Computed values

Task: estimate the MACE-MPA-0 (machine-learned potential) result for Ir3RuO8 (Immm).
Answer: Hill shear modulus 83.72 GPa, Hill-averaged Young's modulus 226.5 GPa, ΔH_mix relative to RuO2 (P42/mnm) and IrO2 (P42/mnm) -6.675 meV atom⁻¹, ν_VRH 0.352, longitudinal sound velocity vl (polycrystalline) 6.037 km s⁻¹ and vt (polycrystal) 2.881 km s⁻¹

Task: estimate the MACE-MPA-0 (machine-learned potential) result for IrLa3O7 (Cmcm).
Answer: Hill shear modulus 52.37 GPa, Hill-averaged Young's modulus 136.2 GPa, ν_VRH 0.301, longitudinal sound velocity vl (polycrystalline) 4.985 km s⁻¹, vt (polycrystal) 2.660 km s⁻¹ and θD^el 361.1 K